Calculated properties

r2SCAN predicts that rocksalt cadmium selenide has an elastic shear modulus of 34.2 GPa, an E-modulus of 88.2 GPa, a Poisson's coefficient ν of 0.29, a theoretical density of 6.92 g cm⁻³, a B of 70.2 GPa and a universal anisotropy of 0.04. In experiments on it, the bulk modulus is 74 GPa (6-coordinate, high-pressure phase). In experiments on CdSe (P63mc), the shear modulus is 15.3 GPa, the Young's modulus is 50 GPa, the Poisson's ratio is 0.37 and the density is 5.74 g/cm³ (300 K).
r2SCAN predicts that orthorhombic AgTeO$_{4}$ (space group #66) has an elastic shear modulus of 27.6 GPa, an E-modulus of 74.6 GPa, a Poisson's coefficient ν of 0.35, a theoretical density of 5.70 g cm⁻³, a B of 73.4 GPa and a universal anisotropy of 3.9.
r2SCAN gives orthorhombic Mg$_{2}$HfIr$_{3}$ (space group #65) an elastic shear modulus of 94.9 GPa, an E-modulus of 242 GPa, a Poisson's coefficient ν of 0.28, a theoretical density of 14.3 g cm⁻³, a B of 181 GPa and a universal anisotropy of 0.13.
r2SCAN gives Ni3Si4 (space group R-3m) an elastic shear modulus of 68.8 GPa, an E-modulus of 183 GPa, a Poisson's coefficient ν of 0.33, a theoretical density of 5.36 g cm⁻³, a B of 175 GPa and a universal anisotropy of 1.9.
r2SCAN predicts that cubic Sr$_{4}$Ru$_{6}$O$_{18}$Cl (space group #197) has an elastic shear modulus of 42.7 GPa, an E-modulus of 111 GPa, a Poisson's coefficient ν of 0.30, a theoretical density of 5.35 g cm⁻³, a B of 90.4 GPa and a universal anisotropy of 0.48.
r2SCAN gives Zr2V3Ir (space group R-3m) an elastic shear modulus of 75.4 GPa, an E-modulus of 199 GPa, a Poisson's coefficient ν of 0.32, a theoretical density of 8.84 g cm⁻³, a B of 187 GPa and a universal anisotropy of 0.16.
r2SCAN+rVV10 predicts that Cs4TlSbCl12 (space group I41/amd) has an elastic shear modulus of 8.1 GPa, an E-modulus of 20.5 GPa, a Poisson's coefficient ν of 0.27, a theoretical density of 3.89 g cm⁻³, a B of 14.8 GPa and a universal anisotropy of 0.48.
r2SCAN gives full-Heusler MnCo$_{2}$As an elastic shear modulus of 80.3 GPa, an E-modulus of 212 GPa, a Poisson's coefficient ν of 0.32, a theoretical density of 8.72 g cm⁻³, a B of 197 GPa and a universal anisotropy of 0.22.
r2SCAN gives monoclinic Ca$_{2}$CuSn$_{2}$ (space group #12) an elastic shear modulus of 34.1 GPa, an E-modulus of 84.0 GPa, a Poisson's coefficient ν of 0.23, a theoretical density of 5.00 g cm⁻³, a B of 51.6 GPa and a universal anisotropy of 0.08.
r2SCAN predicts that half-Heusler LuNiBi has an elastic shear modulus of 58.6 GPa, an E-modulus of 145 GPa, a Poisson's coefficient ν of 0.24, a theoretical density of 11.5 g cm⁻³, a B of 93.3 GPa and a universal anisotropy of 0.09.
r2SCAN gives Pd6GaSb2 (space group P-62m) an elastic shear modulus of 37.9 GPa, an E-modulus of 105 GPa, a Poisson's coefficient ν of 0.38, a theoretical density of 10.6 g cm⁻³, a B of 138 GPa and a universal anisotropy of 2.2.
r2SCAN predicts that monoclinic Bi$_{2}$CuTiO$_{6}$ (space group #14) has an elastic shear modulus of 51.9 GPa, an E-modulus of 136 GPa, a Poisson's coefficient ν of 0.31, a theoretical density of 8.45 g cm⁻³, a B of 110 GPa and a universal anisotropy of 0.85.
r2SCAN gives rhombohedral Ti$_{3}$Nb$_{3}$Ge$_{2}$ (space group #155) an elastic shear modulus of 58.3 GPa, an E-modulus of 155 GPa, a Poisson's coefficient ν of 0.33, a theoretical density of 7.13 g cm⁻³, a B of 155 GPa and a universal anisotropy of 0.43.
r2SCAN gives Ti2Ge3Si (space group Pmma) an elastic shear modulus of 87.4 GPa, an E-modulus of 211 GPa, a Poisson's coefficient ν of 0.21, a theoretical density of 6.06 g cm⁻³, a B of 117 GPa and a universal anisotropy of 0.23.
r2SCAN predicts that hexagonal BaMg$_{6}$Zn$_{4}$ (space group #187) has an elastic shear modulus of 30.8 GPa, an E-modulus of 74.8 GPa, a Poisson's coefficient ν of 0.21, a theoretical density of 3.77 g cm⁻³, a B of 43.6 GPa and a universal anisotropy of 0.08.
r2SCAN+U gives trigonal CaSnVF$_{6}$ (space group #163) an elastic shear modulus of 18.7 GPa, an E-modulus of 50.9 GPa, a Poisson's coefficient ν of 0.36, a theoretical density of 3.85 g cm⁻³, a B of 53.0 GPa and a universal anisotropy of 2.1.